{"compound": "β-ZrF4(100) plus one ZrF4 formula unit", "system": "reaction Zr* + 4 F* + 2 SiBr4(g) → ZrF2Br2(g) + 2 SiFBr3(g) at the added Zr atom (originally bonded to 6 F), 1.54 nm² surface cell", "method": "r2SCAN+rVV10", "remark": "this method missed its lab check on which materials etch", "overall reaction energy per removed atom [eV]": 1.30}
{"compound": "surface-fluorinated monoclinic ZrO2(-111) (F coverage: 18.0 atoms/nm²)", "system": "reaction Zr* + 4 F* + 2 HI(g) → Zr vacancy + ZrF2I2(g) + 2 HF(g) at a top Zr atom (originally bonded to 6 F; already out on the surface, 6.4 Å from its lattice site), on a reconstructed surface, cell area 1.33 nm²", "method": "r2SCAN+rVV10", "remark": "this method missed its lab check on which materials etch; the surface has many rebuilt forms, and lower ones may exist; the surface is metastable, as it has a lower form", "overall reaction energy per removed atom [eV]": 3.13}
{"compound": "BaF2(111)", "system": "reaction Ba* + 2 F* + SiH4(g) → Ba vacancy + BaHF(g) + SiH3F(g) at a top Ba atom (originally bonded to 7 F), 1.48 nm² cell", "method": "r2SCAN+rVV10", "remark": "this method missed its lab check on which materials etch", "overall reaction energy per removed atom [eV]": 7.22}
{"compound": "F-terminated α-Al2O3(0001) (15.3 F/nm²)", "system": "reaction Al* + 3 F* + 3 CH3SH(g) → Al vacancy + Al(SCH3)3(g) + 3 HF(g) at a top Al atom (originally bonded to 3 O and 3 F), 1.37 nm² surface cell", "method": "r2SCAN+rVV10", "remark": "this method missed its lab check on which materials etch", "overall reaction energy per removed atom [eV]": 7.12}
{"compound": "HfF4(100) with one added HfF4 unit", "system": "reaction Hf* + 4 F* + CH3OH(g) → HfF3(OCH3)(g) + HF(g) at the added Hf atom (originally bonded to 6 F), 1.52 nm² surface cell", "method": "rev-vdW-DF2//r2SCAN+rVV10", "remark": "r2SCAN+rVV10 missed its lab check on which materials etch", "overall reaction energy per removed atom [eV]": 1.72}
{"compound": "chlorinated monoclinic HfO2(-111) surface at a Cl coverage of 9.2 nm⁻²", "system": "reaction Hf* + 4 Cl* + 4 CF3COOH(g) → Hf vacancy + Hf(CF3COO)4(g) + 4 HCl(g) at a top Hf atom (originally bonded to 4 O and 3 Cl), 1.31 nm² surface cell", "method": "r2SCAN+rVV10", "remark": "this method missed its lab check on which materials etch; includes the strain of a crowded layer; may include a rearrangement of the surface", "overall reaction energy per removed atom [eV]": 1.37}
{"compound": "a-ZrF4", "system": "reaction Zr* + 4 F* + 4 Hacac(g) → Zr vacancy + Zr(acac)4(g) + 4 HF(g) at a top Zr atom (originally bonded to 6 F), 1.39 nm² surface cell", "method": "r2SCAN+rVV10", "remark": "this method missed its lab check on which materials etch; one site of one small amorphous model", "overall reaction energy per removed atom [eV]": 3.04}
{"compound": "bulk SrF2", "space_group": "Fm-3m", "system": "etch reaction SrF2(s) + PMe3(g) → SrF2(PMe3)(g)", "method": "rev-vdW-DF2//r2SCAN+rVV10", "remark": "only r2SCAN+rVV10 has a lab check's verdict", "overall reaction energy per removed atom [eV]": 3.49}
{"compound": "fluorinated β-Ga2O3(010) with 11.6 F/nm²", "system": "reaction Ga* + 3 F* + 3 NH3(g) → Ga vacancy + Ga(NH2)3(g) + 3 HF(g) at a top Ga atom (originally bonded to 3 F and 2 O), 1.37 nm² surface cell", "method": "HSE06-D3(BJ)//r2SCAN+rVV10", "remark": "r2SCAN+rVV10 missed its lab check on which materials etch; the surface is metastable, as it has a lower form", "overall reaction energy per removed atom [eV]": 5.60}
{"compound": "GaF3(s)", "space_group": "R-3c", "system": "etch reaction GaF3(s) + 2 iPrOH(g) → GaF(OiPr)2(g) + 2 HF(g)", "method": "r2SCAN+rVV10", "overall reaction energy per removed atom [eV]": 3.29}
{"compound": "LaCl3(10-10)", "system": "reaction La* + 3 Cl* + 3 HNMe2(g) → La vacancy + La(NMe2)3(g) + 3 HCl(g) at a top La atom (originally bonded to 8 Cl), 1.96 nm² surface cell", "method": "RPBE//r2SCAN+rVV10", "remark": "r2SCAN+rVV10 missed its lab check on which materials etch", "overall reaction energy per removed atom [eV]": 6.66}
{"compound": "SnF4(001)", "system": "reaction Sn* + 4 F* + 3 HBr(g) → Sn vacancy + SnFBr3(g) + 3 HF(g) at a top Sn atom (originally bonded to 6 F), 1.65 nm² surface cell", "method": "r2SCAN+rVV10", "remark": "this method missed its lab check on which materials etch", "overall reaction energy per removed atom [eV]": 2.89}
{"compound": "α-AlF3(11-20)", "system": "reaction Al* + 3 F* + 3 SiI4(g) → Al vacancy + AlI3(g) + 3 SiFI3(g) at a top Al atom (originally bonded to 5 F), 1.39 nm² surface cell", "method": "ωB97M-V//r2SCAN+rVV10", "remark": "r2SCAN+rVV10 missed its lab check on which materials etch", "overall reaction energy per removed atom [eV]": 3.30}
{"compound": "MgF2(s)", "space_group": "P42/mnm", "system": "etch reaction MgF2(s) + 2 PEt3(g) → MgF2(PEt3)2(g)", "method": "rev-vdW-DF2//r2SCAN+rVV10", "remark": "only r2SCAN+rVV10 has a lab check's verdict", "overall reaction energy per removed atom [eV]": 1.87}
{"compound": "CuCl(110)", "system": "reaction Cu* + Cl* + CNCH3(g) → Cu vacancy + CuCl(CNCH3)(g) at a top Cu atom (originally bonded to 3 Cl), 1.60 nm² surface cell", "method": "RPBE//r2SCAN+rVV10", "remark": "not checked against measurements; the whole slab distorted, so it may not be the real surface", "overall reaction energy per removed atom [eV]": -0.73}
{"compound": "fluorinated wurtzite ZnO(10-10), with 11.9 F per nm²", "system": "reaction Zn* + 2 F* + 2 Hacnac(g) → Zn vacancy + Zn(acnac)2(g) + 2 HF(g) (acnac = 4-iminopent-2-en-2-olate) at a top Zn atom (originally bonded to 4 F and 1 O), 1.34 nm² cell", "method": "rev-vdW-DF2//r2SCAN+rVV10", "remark": "r2SCAN+rVV10 missed its lab check on which materials etch; the surface is metastable, as it has a lower form", "overall reaction energy per removed atom [eV]": 1.52}
{"compound": "α-PdCl2(110)", "system": "reaction Pd* + 2 Cl* + 2 CH3CN(g) → Pd vacancy + PdCl2(CH3CN)2(g) at a top Pd atom (originally bonded to 4 Cl), 1.55 nm² surface cell", "method": "rev-vdW-DF2//r2SCAN+rVV10", "remark": "not checked against measurements", "overall reaction energy per removed atom [eV]": 1.90}
{"compound": "CdF2(s)", "space_group": "Fm-3m", "system": "etch reaction CdF2(s) + HBr(g) → CdFBr(g) + HF(g)", "method": "HSE06-D3(BJ)//r2SCAN+rVV10", "remark": "only r2SCAN+rVV10 has a lab check's verdict", "overall reaction energy per removed atom [eV]": 1.75}
{"compound": "YF3(010)", "system": "reaction Y* + 3 F* + 2 PMe3(g) → Y vacancy + YF3(PMe3)2(g) at a top Y atom (originally bonded to 8 F), 1.66 nm² surface cell", "method": "HSE06-D3(BJ)//r2SCAN+rVV10", "remark": "not checked against measurements", "overall reaction energy per removed atom [eV]": 3.85}
{"compound": "MnCl2(10-14)", "system": "reaction Mn* + 2 Cl* + 2 HBr(g) → Mn vacancy + MnBr2(g) + 2 HCl(g) at a top Mn atom (originally bonded to 5 Cl), 1.58 nm² cell", "method": "ωB97M-V//r2SCAN+rVV10", "remark": "r2SCAN+rVV10 missed its lab check on which materials etch", "overall reaction energy per removed atom [eV]": 2.85}
{"compound": "crystalline W", "space_group": "Im-3m", "system": "etch reaction W(s) + CO(g) → W(CO)(g)", "method": "RPBE//r2SCAN+rVV10", "remark": "not checked against measurements", "overall reaction energy per removed atom [eV]": 6.28}
{"compound": "AgCl(100)", "system": "reaction Ag* + Cl* + HBr(g) → Ag vacancy + AgBr(g) + HCl(g) at a top Ag atom (originally bonded to 4 Cl), 1.81 nm² surface cell", "method": "ωB97M-V//r2SCAN+rVV10", "remark": "r2SCAN+rVV10 missed its lab check on which materials etch; the whole slab distorted, so it may not be the real surface", "overall reaction energy per removed atom [eV]": 2.82}
{"compound": "CaF2(111)", "system": "reaction Ca* + 2 F* + 2 pyridine(g) → Ca vacancy + CaF2(py)2(g) (py = pyridine) at a top Ca atom (originally bonded to 7 F), 1.52 nm² surface cell", "method": "HSE06-D3(BJ)//r2SCAN+rVV10", "remark": "not checked against measurements", "overall reaction energy per removed atom [eV]": 4.42}
{"compound": "ScF3(s)", "space_group": "Pm-3m", "system": "etch reaction ScF3(s) + 2 H2O(g) → ScF(OH)2(g) + 2 HF(g)", "method": "HSE06-D3(BJ)//r2SCAN+rVV10", "remark": "only r2SCAN+rVV10 has a lab check's verdict", "overall reaction energy per removed atom [eV]": 4.86}
{"compound": "LiF(s)", "space_group": "Fm-3m", "system": "etch reaction LiF(s) + 2 THF(g) → LiF(THF)2(g)", "method": "ωB97M-V//r2SCAN+rVV10", "remark": "only r2SCAN+rVV10 has a lab check's verdict", "overall reaction energy per removed atom [eV]": 1.29}
{"compound": "ZnCl2(s)", "space_group": "Pna21", "system": "etch reaction ZnCl2(s) + HI(g) → ZnClI(g) + HCl(g)", "method": "RPBE//r2SCAN+rVV10", "remark": "only r2SCAN+rVV10 has a lab check's verdict", "overall reaction energy per removed atom [eV]": 0.18}
{"compound": "CuBr(110)", "system": "reaction Cu* + Br* + 2 CO(g) → Cu vacancy + CuBr(CO)2(g) at a top Cu atom (originally bonded to 3 Br), 1.78 nm² surface cell", "method": "ωB97M-V//r2SCAN+rVV10", "remark": "not checked against measurements; the whole slab distorted, so it may not be the real surface", "overall reaction energy per removed atom [eV]": 1.07}
{"compound": "clean (0001)-oriented surface of La2O3 in the hexagonal phase", "system": "reaction La* + 3 HCl(g) + 2 NH3(g) → La vacancy holding 3 H + LaCl3(NH3)2(g) at a top La atom (originally bonded to 6 O), 1.20 nm² surface cell", "method": "rev-vdW-DF2//r2SCAN+rVV10", "remark": "not checked against measurements", "overall reaction energy per removed atom [eV]": -3.03}
{"compound": "fivefold site on the (01-12) surface of CrF3", "system": "reaction Cr* + 3 F* + HCl(g) → Cr vacancy + CrF2Cl(g) + HF(g) at a top Cr atom (originally bonded to 5 F), 1.27 nm² surface cell", "method": "r2SCAN+rVV10", "remark": "this method missed its lab check on which materials etch; includes a rearrangement of the surface", "overall reaction energy per removed atom [eV]": 6.09}
{"compound": "fluorinated (110)-oriented rutile SnO2 with a surface fluorine concentration of 9.3 atoms nm⁻²", "system": "reaction Sn* + 4 F* + 3 HI(g) → Sn vacancy + SnFI3(g) + 3 HF(g) at a top Sn atom (originally bonded to 5 O and 1 F), 1.29 nm² surface cell", "method": "r2SCAN+rVV10", "remark": "this method missed its lab check on which materials etch; sensitive to the slab's thickness", "overall reaction energy per removed atom [eV]": 3.99}
{"compound": "a-HfOF2", "system": "reaction Hf* + 4 F* + PMe3(g) → Hf vacancy + HfF4(PMe3)(g) at a top Hf atom (originally bonded to 6 F), 1.39 nm² surface cell", "method": "RPBE//r2SCAN+rVV10", "remark": "not checked against measurements; one site of one small amorphous model", "overall reaction energy per removed atom [eV]": 0.19}
{"compound": "InF3(s)", "space_group": "R-3c", "system": "etch reaction InF3(s) + en(g) → InF3(en)(g) (en = ethylenediamine)", "method": "rev-vdW-DF2//r2SCAN+rVV10", "remark": "only r2SCAN+rVV10 has a lab check's verdict", "overall reaction energy per removed atom [eV]": 0.91}